DFT results

Within PBEsol, LiCu2VSe3S in Cm is found to have a bulk modulus B of 25 GPa.